Calculated properties

According to PBEsol, Ag3ScAl2O6 in C2/m, monoclinic has a direction-averaged optical dielectric constant of 6.111, an optical absorption threshold at 10 per micron of 2.764 eV, a R at 589 nm of 22.48 %, a n at 589 nm of 2.803, an optical extinction coefficient at a wavelength of 589 nm of 0.003 and a n at 193 nm of 1.380.
According to PBEsol, TiSiC2 in R3m, rhombohedral (remark: doubtful) has a direction-averaged optical dielectric constant of 14.20 and a mean long-wavelength refractive index of 3.769.